First-principles data

compound & system & method & remark & result \\
\hline
chlorinated monoclinic HfO2(-111) surface at a Cl coverage of 9.2 nm⁻² & top Hf atom (originally bonded to 4 O and 3 Cl) carrying 2 CF3COO (the surface has 2 Cl fewer), 1.31 nm² cell & r²SCAN+rVV10 & includes the strain of a crowded layer & net Bader charge on the Hf atom 2.58 e; total Bader charge on the ligands -1.51 e; Δz of the Hf atom (positive outward) 3.81 Å; minimum Hf-surface bond length 2.56 Å; Nb(Hf–surface), remaining 2 \\
α-cristobalite SiO2(101) with 4.9 single silanols per nm² & reaction O-H* + O-ZrCl3* → (O)2ZrCl2* + HCl (later ligand exchange; following O-H* + ZrCl4 → O-ZrCl3* + HCl; the grafted Zr is bonded to one O and one OH of the surface), 1.63 nm² cell & ωB97M-V//r²SCAN+rVV10 & not checked against measurements & reaction energy with products at infinite separation 0.76 eV; ΔE_rxn (adsorbed products, before desorption) 0.53 eV; desorption energy E_des (gaseous product) 0.23 eV \\